Calculated properties

r2SCAN meta-GGA run on TmPdSn (space group No. 189) finished: phonon cutoff frequency = 201 cm⁻¹, mean vibrational frequency = 113 cm⁻¹, Debye temp. (from avg. phonon frequency) = 216 K, width of the largest phonon bandgap = 18 cm⁻¹, energy of zero-point lattice vibrations = 20.9 meV per atom, specific heat at constant volume at 298 K = 0.185 J g⁻¹ K⁻¹
r2SCAN+U run on ScZrMoO6 (space group No. 102) finished: single-axis rms displacement u_rms (Sc, 298 K) = 0.071 angstrom, single-axis rms displacement u_rms (Zr, 298 K) = 0.072 angstrom, single-axis rms displacement u_rms (Mo, 298 K) = 0.059 angstrom, single-axis rms displacement u_rms (O, 298 K) = 0.078 angstrom